DFT results

amorphous InGaZnO_x (In/Ga/Zn molar ratio 1/2/1), metal atom (of those within 4 Å) whose 1s level changes most at an O vacancy (charge +2) by HSE06 ΔSCF on r2SCAN geometries (remark: not checked against measurements; a learned potential made the glass; without the cell's charged background, about 0.2 eV higher per unit of positive charge; some sites aren't minima in HSE06; some sites include a lasting rearrangement of the glass) => average Ga 2p binding energy shift for 16 sites occupied by Ga, with respect to the Ga average in the defect-free film 0.63 eV, minimum Ga 2p core-level binding-energy shift over 16 Ga sites (relative to the Ga mean in the defect-free film) 0.07 eV, Ga 2p core-level binding energy shift relative to the Ga average in the defect-free film (maximum over 16 sites where the atom is Ga) 1.26 eV, avg. ΔBE(Ga 2p) (12 sites bonded to 4 O, vs. mean Ga BE of the defect-free film) 0.61 eV, avg. ΔBE(Ga 2p) (3 sites bonded to 5 O, vs. mean Ga BE of the defect-free film) 0.48 eV, average In 3d binding energy shift for 6 sites occupied by In, with respect to the In average in the defect-free film 0.43 eV
amorphous In-Ga oxide (In:Ga = 1:5), Ga atom (with a share of the trapped electrons; neighbours O at 1.90, 1.92 and 1.98 Å; nearest metal Ga at 2.54 Å; 2.54 Å from the defect) at interstitial H (charge -1; as a hydroxyl; nearest metals Ga at 2.4 Å, Ga at 2.5 Å, Ga at 2.5 Å, Ga at 2.7 Å and Ga at 2.8 Å) by r2SCAN ΔSCF (remark: not checked against measurements; a learned potential made the glass; metals trap two of the electrons, and in HSE06 such forms are almost never as stable as charge +1; without the cell's charged background, about 0.2 eV higher per unit of positive charge) => Ga 2p core-level shift (CLS) from the mean Ga binding energy in the pristine film -0.37 eV
HfO2 on InGaZnO4 (both amorphous), Ga atom (bonded to 3 O at 1.91 to 2.00 Å and 1 In at 2.96 Å; 1.6 Å from the defect's centre; 6.6 Å into the amorphous InGaZnO4 from the other interface) at an O vacancy (charge 0; 6.5 Å into the amorphous InGaZnO4 from the interface) in a stack by r2SCAN ΔSCF on HSE06 geometries (remark: atoms' shifts narrowly missed their lab check; one small model of the interface) => XPS binding-energy shift of Ga 2p from the same atom's defect-free value -0.50 eV
amorphous Ga-Zn mixed oxide with a molar Ga-to-Zn ratio of 1:5, Ga atom (neighbours O at 1.81, 1.82, 1.86 and 1.87 Å; nearest metal Zn at 2.91 Å), pristine structure from quench run 6 by LAK ΔSCF on r2SCAN geometries (remark: not checked against measurements; a learned potential made the glass) => Ga 2p core-level shift (CLS) from the mean Ga binding energy in the pristine film -0.15 eV